Calculated properties

Compound & Space group & Case & Theory & Remark & Magnetic moment [μB/atom] \\
\hline
YMnAu4 & - & (110) film, thickness ≈ 8 Å, Pd substituted for the outermost Au & HSE06 & - & 0.8 \\
ordered Ba0.5Sr0.5RuTeO6 & C2 & - & mBEEF & - & 0.2 \\
Fe3SnGe & R-3m & (10-11) surface, 4.2 Å film & PBEsol & - & 1.2 \\
La2FePdO6 & R-3 & (11-20) surface, 5.6 Å film & r2SCAN+rVV10 & not the ground state & 0.4 \\
VTaO4 (001) surface & P2_1/c & d_slab = 7.5 Å & r2SCAN+D3(BJ) & - & 0.3 \\
UPdSn & P63/mmc & (10-10) surface, 12.8 Å film & PBEsol & - & 0.9 \\
TaMnNi3Rh3 & Amm2 & - & PBEsol & - & 0.5 \\
CoAgRu & P2/m & - & r²SCAN & - & 1.1 \\
hexagonal holmium sesquioxide (0001) surface & - & d_slab = 11.5 Å & PBEsol+U & not the ground state & 1.6 \\
FePt5 (101) surface & P4/mmm & d_slab = 8.0 Å & HSE06 & - & 0.9 \\
B2 zirconium cobalt (110) surface & Pm-3m & d_slab = 13.3 Å & MVS & not the ground state & 0.3 \\
Rb2RuCl4Br2 (100) surface & I4/mmm & d_slab = 14.2 Å & PBEsol & - & 0.2 \\
Co5CuGa4 & P4/mmm & (110) surface, 8.0 Å film & PBEsol & - & 0.2 \\
Fe3Ge & Fm-3m & (110) surface, 8.0 Å film & r2SCAN+rVV10 & - & 2.0 \\
MnSnSe4 & P2/m & - & PBEsol+SOC & - & 0.5 \\
HfMnIr2 (110) surface & Fm-3m & d_slab = 4.4 Å & v2-sregTM & - & 1.1 \\